{"formula": "vertical MoSTe/PtSSe heterostructure of monolayers", "xc": "r2SCAN+rVV10 with HSE06 band edges", "remark": "this method failed a lab check: barrier for holes", "hole barrier from PtSSe into MoSTe [eV]": -1.17}
{"formula": "vertical ScOBr/Sb2Te3 heterostructure of monolayers", "xc": "r2SCAN+rVV10 with HSE06 band edges", "remark": "this method failed a lab check: barrier for holes", "hole barrier from Sb2Te3 into ScOBr [eV]": 2.96}
{"formula": "vertical PdS2/HfS2 heterostructure of monolayers", "xc": "r2SCAN+rVV10 with HSE06 band edges", "remark": "this method failed a lab check: barrier for holes", "hole barrier from HfS2 into PdS2 [eV]": -0.636}
{"formula": "vertical HfNCl/GaS heterostructure of monolayers", "xc": "r2SCAN+rVV10 with HSE06 band edges", "remark": "this method failed a lab check: barrier for holes", "hole barrier from GaS into HfNCl [eV]": 0.673}
{"formula": "vertical InOCl/PtTe2 heterostructure of monolayers", "xc": "r2SCAN+rVV10 with HSE06 band edges", "remark": "this method failed a lab check: barrier for holes", "hole barrier from PtTe2 into InOCl [eV]": 4.02}
{"formula": "vertical HfSeS/WSeS heterostructure of monolayers", "xc": "r2SCAN+rVV10 with HSE06 band edges", "remark": "this method failed a lab check: barrier for holes", "hole barrier from WSeS into HfSeS [eV]": 0.232}
{"formula": "vertical PtTeS/MoTeS heterostructure of monolayers", "xc": "r2SCAN+rVV10 with HSE06 band edges", "remark": "this method failed a lab check: barrier for holes", "hole barrier from MoTeS into PtTeS [eV]": 0.172}
{"formula": "vertical GeH/antimonene heterostructure of monolayers", "xc": "r2SCAN+rVV10 with HSE06 band edges", "remark": "this method failed a lab check: barrier for holes", "hole barrier from antimonene into GeH [eV]": 0.246}
{"formula": "vertical Mo0.5W0.5S2/PtSSe heterostructure of monolayers", "xc": "r2SCAN+rVV10 with HSE06 band edges", "remark": "this method failed a lab check: barrier for holes", "hole barrier from PtSSe into Mo0.5W0.5S2 [eV]": 0.0111}
{"formula": "vertical PtS2/PdSe2 heterostructure of monolayers", "xc": "r2SCAN+rVV10 with HSE06 band edges", "remark": "this method failed a lab check: barrier for holes", "hole barrier from PdSe2 into PtS2 [eV]": 0.819}
{"formula": "vertical GeBi2Te4/WSTe heterostructure of monolayers", "xc": "r2SCAN+rVV10 with HSE06 band edges", "remark": "unreliable, as it has next to no gap; this method failed a lab check: barrier for holes", "hole barrier from WSTe into GeBi2Te4 [eV]": 0.655}
{"formula": "vertical MoSe2/Cu2WS4 heterostructure of monolayers", "xc": "r2SCAN+rVV10 with HSE06 band edges", "remark": "this method failed a lab check: barrier for holes", "hole barrier from Cu2WS4 into MoSe2 [eV]": -0.710}
{"formula": "BiI3 on phosphorene", "xc": "r2SCAN+rVV10 with HSE06 band edges", "remark": "this method failed a lab check: barrier for holes", "hole barrier from phosphorene into BiI3 [eV]": 1.40}
{"formula": "PtTeSe on Mo0.25W0.75Te2", "xc": "r2SCAN+rVV10 with HSE06 band edges", "remark": "this method failed a lab check: barrier for holes", "hole barrier from Mo0.25W0.75Te2 into PtTeSe [eV]": 0.567}
{"formula": "HfSSe on Mo0.75W0.25Se2", "xc": "r2SCAN+rVV10 with HSE06 band edges", "remark": "this method failed a lab check: barrier for holes", "hole barrier from Mo0.75W0.25Se2 into HfSSe [eV]": 0.637}
{"formula": "In2Se3-tet on Sb2Te3", "xc": "r2SCAN+rVV10 with HSE06 band edges", "remark": "this method failed a lab check: barrier for holes", "hole barrier from Sb2Te3 into In2Se3-tet [eV]": 0.184}